First-principles data

| compound | symmetry | case | functional | remark | result |
|---|---|---|---|---|---|
| tetragonal ZrPd$_{2}$Si$_{2}$ (zirconium palladium silicide) | I4/mmm, No. 139 | neutral N interstitial defect, 25-atom supercell | r2SCAN meta-GGA | - | maximum host-atom displacement Δr$_{max}$ 0.199 Å |
| Sc5Co4Cu | P4/mmm | - | HSE06 hybrid DFT | - | density of states within about 0.2 eV of the Fermi energy 0.266 states/eV per atom |
| cubic Cs$_{2}$HgF$_{6}$ (cesium mercury fluoride) | Fm$\bar{3}$m, No. 225 | (110) slab, thickness t = 6.4 Å | DFT (PBEsol) | - | work function 7.14 eV |
| rhombohedral RbTlS (rubidium thallium sulfide) | R3m, No. 160 | Ba at the Rb position, substituted fraction x = 1/12 | HISS | - | calculated maximum gap around the Fermi energy 1.554 eV; calculated electronic gap between occupied and empty levels 0.596 eV; net magnetic moment of the simulation cell (spin only) 1 μB; maximum spin magnetic moment on a single atom 0.072 μB |
| In10N2As3PSb4 | Pm | - | r2SCAN meta-GGA | - | density of states within about 0.4 eV of the Fermi energy 0.103 states/eV per atom |
| hexagonal Mg$_{2}$Al$_{3}$B$_{10}$ (magnesium aluminum boride) | P6/mmm, No. 191 | P at the B position (site 2 of 3), doped with 10% phosphorus | r²SCAN+D4 | - | density of states within about 0.4 eV of the Fermi energy 0.113 states/eV per atom |
| (0001)-oriented hexagonal intermetallic TaRh$_{3}$ surface | P6$_{3}$/mmc, No. 194 | thickness t = 8.8 Å | r²SCAN+SOC | - | work function 4.93 eV |
| InGaAl3As5 | Cm | (010) surface, 4.1 Å film | DFT (PBEsol) | - | E$_{vac}$ − E$_{CBM}$ 3.74 eV |
| (11$\bar{2}$0)-oriented trigonal Al$_{2}$AsSb surface | P3m1, No. 156 | thickness t = 8.3 Å | vdW-DF3-opt1 | - | calculated band gap E$_{g}$ 1.36 eV |
| 9R-BaRuO3 | R-3m | La substituting for Ba (site 2 of 2), 1 in 6 | HISS | doubtful: the run may have ended in a false, metastable or unconverged electronic or spin state | density of states within about 0.4 eV of the Fermi energy 0.117 states/eV per atom |
| rhombohedral MgCd$_{2}$ZnS$_{4}$ (magnesium cadmium zinc sulfide) | R3m, No. 160 | (11$\bar{2}$0) slab, thickness t = 8.0 Å | HISS | - | E$_{vac}$ − E$_{CBM}$ 3.51 eV |
| rhombohedral Na$_{2}$SrSnI$_{6}$ (sodium strontium tin iodide) | R3, No. 146 | neutral vacant Na site (site 1 of 2), 40-atom supercell, referenced to the pure elements | BEEF-vdW | doubtful: it includes the strain energy of another functional's geometry | E$_{form}$ 3.15 eV |
| Sr4PbO5 | I4 | - | vdW-DF-C09 | - | calculated maximum gap around the Fermi energy 2.750 eV; calculated electronic gap between occupied and empty levels 2.750 eV |
| rhombohedral Ga$_{4}$InAs$_{3}$Sb$_{2}$ | R3m, No. 160 | - | PET-OMAD-S (machine-learned potential) | - | elastic constant C$_{44}$ 25.74 GPa; Poisson's ratio (Voigt–Reuss–Hill average) 0.271; empirical-model Hv 4.389 GPa; v$_{L}$ (polycrystal) 4.112 km s⁻¹; transverse sound velocity v$_{t}$ of the polycrystalline aggregate 2.304 km s⁻¹; Debye temperature derived from elastic moduli 257.2 K |
| tetragonal intermetallic SrPtAl$_{6}$ | P4/mmm, No. 123 | - | r²SCAN+SOC | - | density of states within about 0.4 eV of the Fermi energy 0.275 states/eV per atom |
| (110)-oriented tetragonal intermetallic AgSn surface | I4/m, No. 87 | thickness t = 15.0 Å | r2SCAN meta-GGA | - | average nearest-neighbor distance 2.884 Å; vertical distance between the film's topmost and bottommost nuclei 13.98 Å; minimum interatomic distance 2.845 Å |
| Tl2HgGeTe4 | I-42m | (100) surface, 12.5 Å film | DFT (PBEsol) | - | IP 4.98 eV |
| tetragonal Sr$_{4}$PbS$_{5}$ (strontium lead sulfide) | I4/m, No. 87 | - | r2SCAN meta-GGA | - | formation energy from the elements -2.11 eV per atom |
| rhombohedral Sr$_{4}$S$_{3}$ (strontium sulfide) | R$\bar{3}$m, No. 166 | (10$\bar{1}$1) slab, thickness t = 10.9 Å | rev-vdW-DF2 | - | work function 3.47 eV |
| orthorhombic Sc$_{4}$SnS$_{3}$ (scandium tin sulfide) | Cmmm, No. 65 | - | HISS | - | mean atomic volume 19.4 Å³/atom |
| cubic perovskite MnCsCl$_{3}$ | - | Bi at the Mn position, substituted fraction x = 1/8 | r2SCAN meta-GGA | - | net magnetic moment of the simulation cell (spin only) 4 μB; maximum spin magnetic moment on a single atom 4.554 μB |
| hexagonal intermetallic Ni$_{7}$Cu$_{2}$ | P$\bar{6}$2m, No. 189 | neutral vacant Ni site (13-fold site), 27-atom supercell | r2SCAN meta-GGA | - | density of states within about 0.4 eV of the Fermi energy 1.077 states/eV per atom; degree of spin polarisation around E$_{F}$ -70.14 %; net magnetic moment of the simulation cell (spin only) 12.98 μB; maximum spin magnetic moment on a single atom 0.794 μB |
| TlSe-type GaInTe$_{2}$ | I4/mcm, No. 140 | Re at the Ga position, substituted fraction x = 1/8 | r2SCAN meta-GGA | - | energy of substitution 3.62 eV |
| hexagonal WMoSe$_{4}$ (tungsten molybdenum selenide) | P$\bar{6}$m2, No. 187 | Ga at the W position, substituted fraction x = 1/4 | r²SCAN+rVV10 | doubtful | net magnetic moment of the simulation cell (spin only) 0.216 μB; maximum spin magnetic moment on a single atom 0.025 μB |
| Zr8C4O | P-4m2 | - | r²SCAN+SOC | - | density of states within about 0.4 eV of the Fermi energy 0.475 states/eV per atom |
| rhombohedral Hf$_{2}$CSb | R$\bar{3}$m, No. 166 | B at the C position, substituted fraction x = 1/7 | DFT (PBEsol) | - | density of states within about 0.4 eV of the Fermi energy 0.557 states/eV per atom |
| trigonal Sr$_{2}$NiCu$_{3}$Si$_{2}$ (strontium nickel copper silicide) | P3m1, No. 156 | (11$\bar{2}$0) slab, thickness t = 10.2 Å | HSE03 | - | calculated band gap E$_{g}$ 0.00 eV |
| (010)-oriented orthorhombic intermetallic BaPd$_{2}$Al$_{5}$ surface | Immm, No. 71 | thickness t = 11.0 Å | BEEF-vdW | - | density of states within about 0.2 eV of the Fermi energy 0.448 states/eV per atom |
| Cd5Zn3S7Te | Cm | neutral Cd vacancy (site 2 of 3), 32-atom cell | r2SCAN meta-GGA | - | mean radial displacement of the defect's first coordination shell (positive outward) -0.178 Å; maximum host-atom displacement Δr$_{max}$ 0.501 Å |
| trigonal intermetallic SrMgAl$_{4}$ | P$\bar{3}$m1, No. 164 | Ag at the Mg position, substituted fraction x = 1/9 | r2SCAN meta-GGA | doubtful | density of states within about 0.4 eV of the Fermi energy 0.466 states/eV per atom |
| LaNiGa3 | I-4m2 | (100) surface, 4.2 Å film | r2SCAN meta-GGA | - | density of states within about 0.2 eV of the Fermi energy 0.586 states/eV per atom |
| SrSi2-type BaSi$_{2}$ | - | Al at the Si position, substituted fraction x = 1/32 | HISS | - | net magnetic moment of the simulation cell (spin only) 1 μB; maximum spin magnetic moment on a single atom 0.191 μB |